Simulation summary

Q: What does B2GP-PLYP-D3(BJ)//ωB97X-D3(BJ) give for gaseous ZrF3(NH2) (name: amidotrifluorozirconium) (remark: not checked against measurements)?
A: The vertical ionization energy is 10.55 eV, the adiabatic ionization energy is 9.79 eV, the adiabatic electron affinity is 0.22 eV and the anion vertical detachment energy is 1.50 eV.

Q: What does RPBE ΔSCF on r2SCAN+rVV10 geometries give for a surface W atom (bonded to 10 W, and to Br of the adsorbate; level with the adsorbate-free surface's top heavy atom; one of 2 alike) beside reacted HBr (split into Br (on W) and H (on W)) on W(110) (clean surface) (adsorbed at a surface density of 0.88 × 10¹⁴ per cm²) (remark: its lab check passed, but had no case like this; other products may be lower)?
A: The core-level W 4f7/2 binding energy (from the Fermi level, calibrated to one measured line) is 31.21 eV and the core-level W 4f7/2 binding-energy shift (relative to the substrate's own line) is -0.18 eV.